We ran r2SCAN+U on Co3Cr3Sb2O16 [P1] and found that its V/N is 11 A^3/atom.
We ran r2SCAN+rVV10 on Br6 Ca1 In1 Nd1 [P3̄1c, No. 163] and found that its V/N is 36 A^3/atom.
When Co1 Rh4 Ti5 [P4/mmm, No. 123] is calculated with r²SCAN, the V/N is 14 A^3/atom.
When Co2 La3 Mg3 [C2/m, No. 12] is calculated with r²SCAN, the V/N is 25 A^3/atom.